Calculated properties

r2SCAN with a full core hole gives an O atom (neighbours In at 2.10 Å (which has 5 O), In at 2.15 Å (5 O), In at 2.21 Å (5 O), In at 2.52 Å (6 O); 2.56 Å from the defect) at an O vacancy (charge 0; the missing O was bonded to 3 In; nearest metals In at 1.5 Å, In at 2.1 Å, In at 2.5 Å, Zn at 2.8 Å and Zn at 3.3 Å) in amorphous phase of In-Ga-Zn-O with 4:2:3 cation stoichiometry (1 eV broadening, energies calibrated against the measured ZnO peak) (remark: such values missed their lab check; a learned potential made the glass) an O K-edge absorption onset at a cross section of 0.25 Mb of 530.71 eV, an E_centroid (O K-edge XAS, 528–548 eV) of 538.43 eV, an oxygen K-edge absorption peak energy (1st of 4 peaks) of 533.2 eV, an O K-edge NEXAFS peak energy (2nd peak out of 4) of 535.0 eV, an O K-edge XAS peak energy E_peak (3rd of 4) of 540.2 eV and a photon energy of the 4th of 4 absorption maxima at the oxygen K edge of 545.9 eV.